First-principles data

At the DFT-HSE06 level, the (001) CsCoCl₃·2H₂O surface in Pcca (top layer 2 H, then 2 Cl, from the bulk band edges) shows a valence band maximum below the vacuum level of 6.8 eV.